First-principles data

At the r²SCAN+rVV10 level, a free-standing (001)-cut membrane of rutile-structured SnO2 (P42/mnm) comprising 10 cationic layers (bare surfaces) (remark: not checked against measurements) shows an average metal–oxygen bond distance for surface O bonded to 2 cations of 2.04 Å and a Bader partial charge averaged over surface oxygen atoms bridging 2 cations of -1.17 e.

At the harmonic transition-state theory on r²SCAN+rVV10//rev-vdW-DF2 level, the reaction CH3F* → CH3* + F* on Al-terminated Al3Ti(110) (remark: the same calculation in rev-vdW-DF2 missed its lab check on barriers; may include the slab's own magnetism) shows a log10(kf/s⁻¹) at 200 °C of 8.0, a log10(kf/s⁻¹) at 300 °C of 8.8, a log10(kf/s⁻¹) at 400 °C of 9.5, a log10 of the reverse rate coefficient in s⁻¹ per surface site at 300 °C, for unit coverages of the reacting species of -8.1 and a common logarithm of the reaction probability per molecule striking the surface from the gas at 300 °C of -3.4.

At the transition-state theory on r²SCAN+rVV10 level, the etch step *Ga + *OH + HF(g) → *Ga-F + H2O(g) (HF turning OH into H2O, with its F going to Ga) on a-InGaZnO4 surface, OH coverage 6.9 nm⁻² (1.16 nm² surface cell) (remark: not checked against measurements; one patch of a glass that a learned potential made; the barrier may be largely the molecule's release from another site; the products lie above the transition state; the surface is metastable, as it has a lower form) shows a log10 of the kinetic constant in s⁻¹ for the adsorbed molecule passing over the barrier at 25 °C of 8.4, a log10 of the kinetic constant in s⁻¹ for the adsorbed molecule passing over the barrier at 250 °C of 9.9 and a log10 of the kinetic constant in s⁻¹ for the adsorbed molecule passing over the barrier at 600 °C of 10.7.

According to r²SCAN+rVV10, a freestanding HfO2 membrane with (100) faces and 3 cation layers, derived from the tetragonal P42/nmc polymorph (indices defined for lattice constants 3.6, 3.6, 5.2 Å, nothing adsorbed) (remark: this method missed its lab check; the film left that phase as it relaxed, and what it became depends on the search) has a cation interlayer relaxation Δd_1,2 vs. bulk (counted from the surface inward, top and bottom averaged) of -7.7 %.

At the scalar-relativistic Hartree-Fock level, an isolated pair of neutral Ni and Xe atoms (lowest electronic state found, relative to the separate atoms) (remark: not checked against measurements) shows a pair potential V(r) at r = 0.7 Å of 713.5 eV, a pair potential V(r) at r = 0.8 Å of 437.1 eV, a pair potential V(r) at r = 0.9 Å of 266.6 eV, a pair potential V(r) at r = 1 Å of 164.5 eV, a pair potential V(r) at r = 1.1 Å of 104.1 eV and a pair potential V(r) at r = 1.2 Å of 67.75 eV.

At the ωB97X-D3(BJ) level, the transition state of the gas-phase reaction CoCp2 + SiH(NH2)3 → CoHCp + Si(NH2)3(cyclo[CHCHCHCHCH]) (quartet path; second reactant: a molecular model of a hydride on nitride; surface modeled: silicon nitride) (remark: another of the model's groups binds in the highest saddle, which may lie too low) shows a forming Si–C bond length of 2.08 Å and a Mayer bond order of the developing silicon–carbon bond of 0.73.

According to r²SCAN-D4/SMD//B3LYP-D4, the aqueous cleavage of the Si-O bond of Si(C2H5)(OH)2-OSiH3 (a cluster model of a low-k film or a silane's monolayer) by water (helped by H3PO4) (plus 3 explicit H2O, etchant conc. 1 M, proceeding associatively) (remark: this method missed its lab check) has a ΔG of the reactant complex vs. separated reactants (25 °C) of 13.4 kJ/mol, a ΔG_TS1 relative to the sum of the isolated reactants (Si–O bond making, T = 25 °C) of 75.3 kJ/mol, a ΔG(INT) vs. separated reactants (adduct, 25 °C) of 69.9 kJ/mol, a G(TS2) − ΣG(isolated reactants) for Si–O bond breaking with 2 H transfers at 25 °C of 87.2 kJ/mol and a ΔG of the product complex vs. separated reactants (25 °C) of 32.8 kJ/mol.

At the r²SCAN-D4//ωB97X-D3(BJ) level, the dissociative attachment process e + SnH2(CO) → H⁻ + SnH(CO) in the gas phase (remark: not checked against measurements) shows a thermochemical threshold at 0 K of 1.68 eV.

According to harmonic transition-state theory on r²SCAN+rVV10//rev-vdW-DF2, SiF3CH3(a) → SiF2CH3(a) + F(a) on the (110) face of CsCl-prototype RuSi terminated by both Ru and Si (remark: the same calculation in rev-vdW-DF2 missed its lab check on barriers) has a log10(kf/s⁻¹) at 200 °C of -0.3, a log10(kf/s⁻¹) at 300 °C of 1.8, a log10(kf/s⁻¹) at 400 °C of 3.3, a log10 of the reverse rate coefficient in s⁻¹ per surface site at 300 °C, for unit coverages of the reacting species of 2.8 and a common logarithm of the reaction probability per molecule striking the surface from the gas at 300 °C of -10.8.

According to one-shot HSE06 on r²SCAN+rVV10 orbitals and geometries, an unsupported 8-cation-layer (011) slab cleaved from ferroelectric o-Hf0.5Zr0.5O2 (Pca21) (polar axis: c, ordering: alternate Hf and Zr planes, adsorbate loading per face: 3 HF per 37 Å²) (remark: not checked against measurements; sensitive to the arrangement of H; the k-mesh can miss a band edge) has an ionization potential E_vac − E_VBM at the positively polarized surface of 6.98 eV, an ionisation energy at the polarisation's negative face of 8.57 eV, an Eea (positively polarised face) of 2.36 eV, a χ (P⁻ surface) of 3.95 eV and a calculated band gap Eg (counting any surface states) of 4.6 eV.

According to harmonic transition-state theory on optB88-vdW//rev-vdW-DF2, the reaction MoH(EtCp)2* → MoH(EtCp)* + (EtCp)* on Mo(110) (remark: the same calculation in rev-vdW-DF2 missed its lab check on barriers) has a log10(kf/s⁻¹) at 200 °C of 10.6, a log10(kf/s⁻¹) at 300 °C of 11.1, a log10(kf/s⁻¹) at 400 °C of 11.4 and a log10 of the reverse rate coefficient in s⁻¹ per surface site at 300 °C, for unit coverages of the reacting species of 8.8.

At the rev-vdW-DF2 level, isobutane adsorbed on bare Cu(111) (adsorbed as the whole molecule, 1.14 per square nanometre) (remark: the same calculation in r2SCAN+rVV10 missed its lab check) shows an E_slab+ads − E_slab − E_ads,free of -0.39 eV.

According to r²SCAN on r²SCAN+rVV10 geometries, a surface Si atom (bonded to 5 O; 2.0 Å below the adsorbate-free surface's top heavy atom) beside reacted SiPh(OMe)3 (split into C8H11O2Si (on O) and CH3O (on Si)) on dehydrated amorphous SiO2 surface exposing strained silicon atoms and bearing 1.4 free OH groups per square nanometer (adsorption density 0.69 nm⁻²) (remark: one small patch, and a learned potential made the glass; the surface is metastable, as it has a lower form; other products may be lower) has a net Bader charge of the silicon atom in the ground state of 3.21 e and a final-state Bader charge of Si, including the core-hole charge of 3.29 e.

According to ωB97X-D3(BJ), gaseous As(SH)2 (name: bis(sulfanyl)arsenic) has an As Hirshfeld charge of 0.10 e, a Hirshfeld charge per sulfanyl ligand of -0.05 e, a Hirshfeld spin density on As of 0.74 and a Hirshfeld spin population on each sulfanyl ligand of 0.13.

At the HSE06 level, Rh on Ti's site in tetragonal BaTiO3 [P4mm] (remark: the perfect host is probably unstable at 0 K) shows a shortest Rh–O separation, defect charge -3 of 2.21 Å and a Rh displacement from the ideal lattice site, charge state -3 of 0.11 Å.

According to r²SCAN ΔSCF, an O atom (neighbours In at 2.05 Å (which has 5 O), In at 2.06 Å (5 O), In at 2.14 Å (5 O); 2.54 Å from the defect) at an O vacancy holding one H (charge -1; as H on metal; the missing O was bonded to 3 In and 1 Zn; nearest metals In at 1.9 Å, In at 2.2 Å, In at 2.2 Å, In at 2.4 Å and Zn at 2.9 Å) in amorphous 4:2:3 indium-gallium-zinc oxide (remark: not checked against measurements; a learned potential made the glass; it may ionize in a larger cell; metals trap two of the electrons, and in HSE06 such forms are almost never as stable as charge +1; without the cell's charged background, about 0.2 eV higher per unit of positive charge) has an O 1s core-level shift (CLS) from the mean O binding energy in the pristine film of -1.69 eV.

According to r²SCAN+rVV10, Ir/Al(111) (single adatom) (including reactions with the surface) (remark: this method missed its lab check; it reacts with the surface, and a lower structure may well be missing) has a binding energy relative to the free atom (positive = bound) of 6.72 eV.

At the r²SCAN-D4//ωB97X-D3(BJ) level, gaseous SeH(tBu) (name: (tert-butyl)hydridoselenium) (remark: this method's mean absolute error is over its lab check's limit) shows a vertical ionization potential of 8.49 eV.

At the r2SCAN level, Gd-doped polar orthorhombic HfO2 (Pca2₁) with Gd on 12.5% of cation sites and charge-compensating vacancies on 3.12% of O sites (0 GPa, Hf28Gd4O62 quasirandom supercell, single configuration) (remark: not checked against measurements) shows a Hill-averaged bulk modulus of 203 GPa and a Hill-averaged shear modulus of 92 GPa.

According to r²SCAN+SOC + Boltzmann transport with a constant mean free path, Heusler YAu2In [Fm-3m] (r2SCAN structure) (remark: not checked against measurements) has a transverse Lorentz-force magnetoresistance Δρ/ρ (mean over three axes, B × MFP = 100 T nm) of 1.1 %, a transverse Lorentz-force magnetoresistance Δρ/ρ (mean over three axes, B × MFP = 1000 T nm) of 41 %, an orbital Δρ/ρ (B ∥ I, three-axis average, Bℓ = 100 T nm) of 0.67 % and an orbital Δρ/ρ (B ∥ I, three-axis average, Bℓ = 1000 T nm) of 19 %.

At the r²SCAN+rVV10//rev-vdW-DF2 level, BH2F* → BHF* + H* on Rh(111) (remark: the same calculation in rev-vdW-DF2 missed its lab check; the path may rise further; only an estimate, as no saddle converged; the slab's lower magnetic state isn't used; further bonds break past the saddle) shows an ETS − EIS, with the adsorbed reactant as initial state of 0.00 eV and a saddle-point energy with respect to the gaseous reactant of -0.13 eV.

At the r²SCAN on r²SCAN+rVV10 geometries level, an N atom (bonded to 2 H and N) of intact adsorbed N2H4 on Ru(0001) with 1 ML of H in fcc sites (adsorption density 0.99 nm⁻²) shows a net Bader charge of the nitrogen atom in the ground state of -0.75 e, a final-state Bader charge of N, including the core-hole charge of -0.94 e and a Bader electrons gained by the adsorbate upon core-hole creation (overestimates the charge transfer) of 0.44.

According to r2SCAN, a silicon divacancy in zinc blende SiGe (atomically ordered alloy, net magnetization 1 μB/cell (q = +1), 0 μB/cell (q = 0)) (remark: the same atoms are lower as another defect; it has rearranged away from the named sites; the spin is unsure; may be a broken-symmetry spin state; one charge would lose its carrier to a band; from an extrapolated curve; such barriers missed their lab check, and real ones can be far lower) has a classical hole trapping barrier from configuration-coordinate potential energy curves, defect charge 0 before capture of 0.05 eV.

According to r2SCAN, an N vacancy near the interface of pseudomorphic Al0.25Ga0.75N on GaN(0001) (3.6 Å into the GaN from interface 2, the N face, (000-1), of GaN against Al0.25Ga0.75N, at a site bonded to 4 Ga) (remark: one site in one model; shallow levels aren't counted) has a charge state stable throughout the band gap of GaN of 1 e.

According to B2GP-PLYP-D3(BJ)//ωB97X-D3(BJ), the dissociation of gaseous GeCl2(OH)2 into GeCl2(OH) and OH (remark: not checked against measurements) has a BDE(0 K) of 4.25 eV.

According to r2SCAN, the 14 O atoms (those within 4 Å of the defect) at an O vacancy holding one H (charge -1; as H on metal; the missing O was bonded to 4 In; nearest metals In at 2.2 Å, In at 2.2 Å, In at 2.2 Å, In at 2.3 Å and In at 3.6 Å) in amorphous 10:1:1 indium-gallium-zinc oxide (remark: not checked against measurements; a learned potential made the glass; it may ionize in a larger cell; metals trap two of the electrons, and in HSE06 such forms are almost never as stable as charge +1; without the cell's charged background, about 0.2 eV higher per unit of positive charge) has an average O 1s XPS binding-energy shift (initial-state approximation, referenced to the same atoms without the defect) of -0.11 eV.

According to r²SCAN on PBEsol geometries, randomly distributed substitutional Ti on Si sites in TiSi [Pnma, no. 62] (c = 3.1/100 per lattice site, or 6% relative to Si sites only) (remark: run without spin, though such a defect may be magnetic) has a density of states at the Fermi level of 0.49 states/(eV atom).

According to optB88-vdW//rev-vdW-DF2, the reaction SiHI* → SiH* + I* on Si-terminated tetragonal WSi2(112) (remark: not checked against measurements) has a reaction energy relative to isolated adsorbed species, without coadsorbate interactions of -0.30 eV.

At the a collision-limit estimate on ωB97M(2)//PBE0-D3(BJ) level, the gas-phase reaction CoCp(chd) → CoCp + chd (chd: 1,3-cyclohexadiene) (remark: not checked against measurements; far from the other functionals) shows a log₁₀ of the upper-bound high-pressure-limit rate coefficient in s⁻¹ at 200 °C of -26.9, a log₁₀ of the upper-bound high-pressure-limit rate coefficient in s⁻¹ at 300 °C of -18.7 and a log₁₀ of the upper-bound high-pressure-limit rate coefficient in s⁻¹ at 400 °C of -13.0.

At the rev-vdW-DF2 with HSE06 band edges level, an As-on-Ta substitution in orthorhombic Ta3N5 (site 8f (6 N, ⟨d⟩ = 2.09 Å), chemical potentials of the pure elements) (remark: a lower state may be missing; not checked against measurements) shows a formation energy for EF in the middle of the band gap of 5.51 eV and a favored charge state for the Fermi level at the gap center of 0.00 e.

According to r²SCAN+rVV10//rev-vdW-DF2, the reaction Ti(N(CH3)2)2(NH2)* → Ti(N(CH3)2)(NH2)* + N(CH3)2* on N/Ti-terminated TiN(100) (remark: this method puts whole depositions too far uphill) has a reaction energy relative to isolated adsorbed species, without coadsorbate interactions of 0.73 eV.

According to optB88-vdW//rev-vdW-DF2, adsorbed layer of F atoms on Pt(111) (surface cell area 1.29 nm²) (remark: at best metastable in rev-vdW-DF2; may be far too high, as forms that rebuild the surface were set aside) has a mean reaction energy per adsorbate for forming the adlayer from F2(g), at 19.4 nm⁻² of -1.14 eV.